DFT results

With PET-OMat-S (machine-learned potential), we obtain for the (001) surface of LiBa2AlS4 (P21/m) (15.6 Å film) a surface energy σ of 0.4 J m-2.

Calculations on TaRu2(001) (I4_1/amd) (12.0 Å film) with HSE06 (remark: doubtful: it includes the strain energy of another functional's geometry) yield a surface energy σ of 2.8 J m-2.

Calculations on Cu2SiSSe2(100) (Cmc2_1) (17.0 Å film) with MACE-MPA-0 (machine-learned potential) yield a surface energy σ of 0.1 J m-2.

Calculations on Y2Zr2N3(001) (C2/m) (16.6 Å film) with LDA (remark: doubtful: it includes the strain energy of another functional's geometry) yield a surface energy σ of 2.0 J m-2.